DFT results

| compound | symmetry | system | method | mean-field T_N from exchange constants fitted to magnetic orderings in HSE06 [K] | HSE06 Weiss constant from a fit to ordered spin states [K] | magnon bandwidth from HSE06 energy mapping [meV] | HSE06 magnon velocity v_m by the energy-mapping method [km/s] |
|---|---|---|---|---|---|---|---|
| Ba2Sr2MnFeTa2O12 | P-4m2 | transition: Néel | HSE06 fit to orders | 370 | -61 | 54 | 8.4 |
| Ca4Cu3TiO9 | Ima2 | transition: Néel | HSE06 fit to orders | 719 | -862 | 429 | 177.7 |
| GeTcO4 | I4_1md | transition: Néel | HSE06 fit to orders | 331 | -435 | 56 | 19.0 |
| Sr2CuTaO6 | I4/m | transition: Néel | HSE06 fit to orders | 206 | -196 | 54 | 38.9 |